Formula	System	Theory	Electron affinity (EA) [eV]
GeS	sheet, uniaxial Δa/a_0 = +1.5%, with a the shortest lattice vector	revPBE+SOC	3.20
WMoSe4	sheet	SCAN	3.71
VS2	sheet, with the lattice vectors of WS2	MS2	5.84
WTe2	sheet	r2SCAN	3.74
GeSc2Te4	sheet, uniaxial Δa/a_0 = +1.6%, with a the shortest lattice vector	SCAN	4.53
BiSbTe3	sheet	PBEsol	4.40
ZrPbBr6	sheet, both in-plane lattice constants changed by +3%	LDA	4.41
WSe2	sheet	PBEsol	3.47